crystal  symmetry  functional  result
rhombohedral Hf₂V₃Cu  R3̄m  WC  density of states within about 0.2 eV of the Fermi level 1.109 states/eV per atom
trigonal Sn₂O  P3̄m1  MS-B86bl  density of states within about 0.2 eV of the Fermi level 0.432 states/eV per atom; mean Fermi velocity 9.210 10⁵ m/s
tetragonal LaZnN  P4₂/mmc  optB88-vdW  density of states within about 0.2 eV of the Fermi level 0.579 states/eV per atom
Co7Ag  Fm-3m  DFT (PBEsol)  density of states within about 0.2 eV of the Fermi level 1.218 states/eV per atom; spin polarisation near the Fermi level -76.35 %; shear modulus (Hill average) 97.95 GPa; Young's modulus (Hill average) 255.7 GPa; elastic constant C11 290.5 GPa; elastic constant C12 183.4 GPa